Simulation summary

Compound & Symmetry & Theory & m_e* [m_e] \\
\hline
triclinic CuMg2(AsO4)2 & P-1 & DFT-r2SCAN & 20.00 \\
orthorhombic Sr(H2S)(SH)2 & Pmc21 & r2SCAN+rVV10 & 0.95 \\
monoclinic NaNpCl5 & C2/c & r2SCAN+rVV10 & 8.70 \\
orthorhombic CaHAsO4·H2O & Pbcn & r2SCAN+rVV10 & 0.52 \\
rhombohedral Ti(SeO3)2 & R3 & r2SCAN+rVV10 & 5.00 \\
triclinic ZnAl2SeS3 & P1 & DFT-r2SCAN & 0.38 \\
triclinic C32H32N2O4S4 & P-1 & r2SCAN+rVV10 & 3.30 \\
T1-phase NaNbO3 & - & DFT-r2SCAN & 0.51 \\